First-principles data

## hexagonal Al3 Ge1 Ir1 Sn1 Y3 [P-6, no. 174]
r2SCAN results
interband part of Im ε(ω) at a photon energy of 3 eV: 17
interband part of Im ε(ω) at a photon energy of 5 eV: 8.9

## SrLa2TiN4 [Cmcm]
r2SCAN results
⟨V_Bader⟩(Sr): 19.8 Å³
⟨V_Bader⟩(La): 19.7 Å³
⟨V_Bader⟩(Ti): 8.9 Å³
⟨V_Bader⟩(N): 18.4 Å³